α-cristobalite SiO2(101) with 4.9 single silanols per nm², Hf atom (in C6H20HfN3O3Zr; bonded to 2 O and 3 N) of the adsorbed product of the step Zr-O-H* + Hf(NMe2)4 → Zr-O-Hf(NMe2)3* + HNMe2 (earlier: ZrCl4 binds at O-H and loses Cl as HCl, then H2O replaces the grafted group's Cl with OH, releasing HCl (three times)), coverage 0.61 per nm² | r2SCAN on r2SCAN+rVV10 geometries (remark: the product may have lower forms) | ground-state Bader charge of Hf: 2.42 e | Bader charge of Hf with the core hole (hole charge included): 2.45 e | Bader electron gain ΔN of the adsorbate in response to core ionization (overestimates the transferred charge): 0.11
fluorinated monoclinic HfO2(-111), with 18.3 F per nm², surface Hf atom (bonded to 4 F and 4 O; 2.2 Å below the adsorbate-free surface's top heavy atom; one of 2 alike) beside reacted HfI4 (split into HfI3 (on F) and I (on Hf)), coverage 0.76 per nm² | r2SCAN on r2SCAN+rVV10 geometries (remark: the surface is metastable, as it has a lower form; other products may be lower; less sure, as electrons probably drifted into a level that the hole pulls down) | Bader charge of Hf with the core hole (hole charge included): 2.81 e